| Formula | Symmetry | Case | Theory | Remark | Surface energy [J/m2] |
|---|---|---|---|---|---|
| H₄N₄TcV (100) surface | Pmma | - | r²SCAN | - | 0.06 |
| Ge₅P₁₂Se₅ (001) surface | Pm | - | r2SCAN+rVV10 | - | 0.20 |
| yttrium pyrogermanate (110) surface | C2/m | - | r2SCAN+rVV10 | - | 1.15 |
| NO₃TaTi (001) surface | P2₁ | - | r²SCAN | - | 1.30 |
| BeSi₂Y (110) surface | Cmcm | - | r2SCAN+rVV10 | - | 1.16 |
| Ca₅Sb₂Te₂ (010) surface | Cmce | - | r2SCAN+rVV10 | - | 0.70 |
| BBeY (101̄1) surface | P6̄m2 | - | r²SCAN | - | 1.49 |
| ErNaO₂ (101̄4) surface | R3̄m | - | r²SCAN | - | 0.88 |
| CuIn₂LiTe₄ (102) surface | I4̄ | - | r²SCAN | - | 0.37 |
| Cd₅Mg₃Sb₈ (010) surface | P1 | - | r2SCAN+rVV10 | - | 0.55 |
| AgCuSnTe3 | P21/m | (001) surface | r2SCAN+rVV10 | - | 0.29 |
| BaGe₂Pt₃ (101̄1) surface | P6/mmm | - | r²SCAN | - | 0.44 |
| B₅BeY₂Zr (0001) surface | P6̄m2 | - | r²SCAN | - | 2.24 |
| LaP₃Si (100) surface | Pna2₁ | - | r²SCAN | - | 0.67 |
| Al₂GaP₃ (010) surface | Amm2 | - | r²SCAN | - | 0.93 |
| CHf₃MgN₃ (100) surface | Pm3̄m | - | r²SCAN | - | 1.63 |
| FKO₁₀V₄ (100) surface | Cmc2₁ | different surface termination | r²SCAN | - | 0.20 |
| AgAl₂In₄Li₅Te₁₂ (103) surface | I4̄ | - | r²SCAN | - | 0.37 |
| Ag₃Eu₆Te₁₄Tl (0001) surface | P6₃/mcm | - | r2SCAN+rVV10 | may be polar | 0.52 |
| Fe₂OS₂Sr (011) surface | Pmmn | - | r²SCAN | - | 0.52 |
| TcAlSi | P4/nmm | (001) surface | r²SCAN | - | 1.97 |
| NaSnBr3 | R3c | (11-23) surface | r2SCAN+rVV10 | - | 0.23 |
| Ba₄Ga₂H₂Li₂P₄S₂Sr (201) surface | P2₁/c | - | r²SCAN | - | 0.38 |
| O₆Pt₂Ti (110) surface | Pnn2 | - | r²SCAN | - | 1.69 |
| LaSb | P-6m2 | (30-31) surface | r²SCAN | - | 0.84 |
| Nb₆Si₅ (170) surface | Ibam | - | r²SCAN | - | 2.27 |
| TlNbI3Br2Cl | Cc | (100) surface | r2SCAN+rVV10 | - | 0.18 |
| sodalite-type Mg₄N₁₂P₆S (100) surface | - | - | r²SCAN | - | 2.08 |
| BSc₂SeSi (202̄3) surface | P6̄m2 | - | r²SCAN | - | 1.32 |
| Cr3Re2C4 | R3m | (10-11) surface, no spin | GGA-PBEsol | - | 3.33 |
| RhGa6 | Ccce | (001) surface | r²SCAN | - | 0.68 |
| AuBaCu₃Te₂ (001) surface | P2₁/m | - | r²SCAN | - | 0.49 |